Computed values

Q: What does PET-OMat-S (machine-learned potential) give for K₂CeCuAgS₄ [Cm, #8]?
A: The E_f is -1.16 eV atom⁻¹.

Task: estimate the MACE-MPA-0 (machine-learned potential) result for ordered NaGa₀.₅Al₀.₅O₂ [I-4, #82].
Answer: E_f -2.35 eV atom⁻¹

Q: What does PBEsol give for Rh₂Ag₂Cu₁₀TaAl [Fmm2, #42]?
A: The E_f is 0.08 eV atom⁻¹.

Task: estimate the MACE-MPA-0 (machine-learned potential) result for Ta4V4Fe3Co [P4/nbm].
Answer: E_f -0.07 eV atom⁻¹

Task: estimate the LDA result for BaCuBi [P-6m2, #187] (remark: doubtful: it includes the strain energy of another functional's geometry).
Answer: E_f -0.54 eV atom⁻¹

Task: estimate the MS-PBEl result for YScSe₂ [P-3m1, #164].
Answer: E_f -1.67 eV atom⁻¹

Task: estimate the rSCAN result for Bi4YIn3O12 [P1] (remark: doubtful: it includes the strain energy of another functional's geometry).
Answer: E_f -1.84 eV atom⁻¹

Q: What does r2SCAN give for ordered AlAs₀.₅Sb₀.₅ [P3m1, #156]?
A: The E_f is -0.40 eV atom⁻¹.

Q: What does HSE06 give for Li₂TlAsSeS₃ [Cm, #8]?
A: The E_f is -0.70 eV atom⁻¹.

Task: estimate the r2SCAN+D3(BJ) result for Ti₂Pt₃S₅Se₅ [Cm, #8].
Answer: E_f -0.84 eV atom⁻¹

Q: What does vdW-DF2 give for VMo2 [Cmcm]?
A: The E_f is -0.11 eV atom⁻¹.

Q: What does HSE06 give for Rb₄In₄PoTe₃ [Cm, #8] (remark: doubtful: it includes the strain energy of another functional's geometry)?
A: The E_f is -0.74 eV atom⁻¹.

Q: What does PET-OMAD-S (machine-learned potential) give for La₃Al₂Sn₂ [Immm, #71]?
A: The E_f is -0.61 eV atom⁻¹.

Task: estimate the PBEsol result for Cd4AsSe2I [I-42m].
Answer: E_f -0.43 eV atom⁻¹

Q: What does PBEsol+D3 give for RbSnCl3 [Amm2] (remark: doubtful: it includes the strain energy of another functional's geometry)?
A: The E_f is -1.54 eV atom⁻¹.

Task: estimate the AM05 result for Mo6Ag [Fmmm] (remark: doubtful: it includes the strain energy of another functional's geometry).
Answer: E_f 0.14 eV atom⁻¹

Q: What does rSCAN give for ZnCd5S2SeTe3 [Cm] (remark: doubtful: it includes the strain energy of another functional's geometry)?
A: The E_f is -0.65 eV atom⁻¹.

Task: estimate the PBEsol result for AgAu₃In₄O₈ [R-3m, #166].
Answer: E_f -1.03 eV atom⁻¹

Task: estimate the SOGGA result for BaMgCu2 [P63/mmc] (remark: doubtful: it includes the strain energy of another functional's geometry).
Answer: E_f 0.03 eV atom⁻¹

Task: estimate the MACE-MPA-0 (machine-learned potential) result for ordered Cu₆In₀.₅Ga₀.₅Sn [P-6m2, #187].
Answer: E_f -0.01 eV atom⁻¹

Q: What does LDA give for a freestanding sheet of ZrSn₃Se₈ [P2/m, #10] (layer number N = 1) (remark: doubtful: it includes the strain energy of another functional's geometry)?
A: The E_f is -0.50 eV atom⁻¹.

Task: estimate the LDA result for TiCu₂Ga [Fm-3m, #225] (remark: doubtful: it includes the strain energy of another functional's geometry).
Answer: E_f -0.28 eV atom⁻¹

Task: estimate the MACE-MPA-0 (machine-learned potential) result for Ni₄Au₂Ag₃ [C2/m, #12].
Answer: E_f 0.19 eV atom⁻¹

Task: estimate the r2SCAN+rVV10 result for SrB₂C₂ [I4/mcm, #140].
Answer: E_f -0.42 eV atom⁻¹

Task: estimate the HSE06 result for CaLaPtSi [Pm, #6].
Answer: E_f -0.92 eV atom⁻¹

Task: estimate the LDA result for ordered Cs₀.₅Rb₀.₅HCl₂ [I422, #97] (remark: doubtful: it includes the strain energy of another functional's geometry).
Answer: E_f -1.47 eV atom⁻¹

Task: estimate the r2SCAN result for ordered Ta₂Nb₂Hf₀.₅Ti₀.₅C₅ [P2/m, #10].
Answer: E_f -0.80 eV atom⁻¹

Q: What does r2SCAN give for Ta₂NbP₃ [R32, #155]?
A: The E_f is -1.05 eV atom⁻¹.

Q: What does PET-OMat-S (machine-learned potential) give for ordered Hf₀.₅Zr₀.₂₅Ti₀.₂₅Se₂ [C2/m, #12] (remark: doubtful: it includes the strain energy of another functional's geometry)?
A: The E_f is -1.27 eV atom⁻¹.

Q: What does SevenNet-l3i5 (machine-learned potential) give for ordered Hf₁.₅Zr₀.₅NiGeSi [Cm, #8]?
A: The E_f is -0.84 eV atom⁻¹.

Q: What does MACE-MPA-0 (machine-learned potential) give for Cu₈GaSi₂ [Immm, #71]?
A: The E_f is -0.05 eV atom⁻¹.

Task: estimate the LDA result for TaTiNb₅V₅ [P2/m, #10] (remark: doubtful: it includes the strain energy of another functional's geometry).
Answer: E_f 0.10 eV atom⁻¹